EuTm2O4 (Pnma, orthorhombic) was studied in PBE+U, where its formation enthalpy equals -3.80 eV atom⁻¹. ordered AlP0.5As0.5 (R3m, rhombohedral) (-1.2% biaxial strain in the (0001) plane) was studied in PBEsol, where its mean atomic volume equals 21.3 Å³ per atom. Within PBEsol, Ba2AlTaO6 (Fm-3m) (started as Fm-3m) is found to have a bulk modulus of 176 GPa. AgGaSeTe (P3m1, trigonal) was studied in PET-OMat-S (machine-learned potential) (remark: doubtful: it includes the strain energy of another functional's geometry), where its formation enthalpy equals -0.04 eV atom⁻¹.